RPBE predicts that in-plane Pd diffusion at the Cu(111)/TiN(111) coincidence interface (Ti-terminated TiN) (4:3 surface unit cells, twist angle 30°, in-plane strain in TiN of -2.4% and -2.4%) (remark: the same calculation in r2SCAN missed its lab check; an idealized interface; may depend on the cell's width) has a ΔE of the Pd interstitial or interstitialcy vs. the most stable Pd configuration there of 2.59 eV.